Calculated properties

Task: estimate the r²SCAN+U result for a (1 1 0) slab of K₂MnF₄ (dipotassium manganese tetrafluoride) in I4/mmm (half a plane of F termination above K₂MnF₂).
Answer: calculated surface bandgap E_g 3.53 eV

Task: estimate the DFT (r2SCAN) result for a (1 1 0) slab of AgHg₂GaS₄ (silver mercury gallium sulfide) in I4̄2m (half a plane of Hg termination above S).
Answer: calculated surface bandgap E_g 0.53 eV

Task: estimate the DFT (r2SCAN) result for the (101) surface of tetragonal Ruddlesden-Popper Sr3Hf2O7 in I4/mmm (ending in half a plane of Sr over O, Sr and O).
Answer: calculated surface bandgap E_g 3.64 eV

Q: What does DFT (r2SCAN) give for the (010) surface of SrCaZnAsP in Cmc21 (ending in Sr over As)?
A: The calculated surface bandgap E_g is 1.02 eV.

Q: What does r²SCAN+rVV10 give for the (110) surface of HgZnTe2 in I-42d (ending in Te over HgZn)?
A: The calculated surface bandgap E_g is 0.59 eV.

Task: estimate the DFT (r2SCAN) result for a (101̄0) slab of SmH₃ (samarium(III) hydride) in P3̄c1 (H termination above SmH₂) (remark: 4f levels left out).
Answer: calculated surface bandgap E_g 0.14 eV

Q: What does r²SCAN+U give for a (101̄0)-oriented BaAg₂MnV₂O₈ surface in P3̄ (AgO (out of AgVO₂) termination above VO (out of AgVO₂) and O)?
A: The calculated surface bandgap E_g is 2.40 eV.

Task: estimate the DFT (r2SCAN) result for a (011̄2) slab of CsMgH₃ (cesium magnesium hydride) in R3̄m (half a plane of H termination above Cs).
Answer: calculated surface bandgap E_g 3.18 eV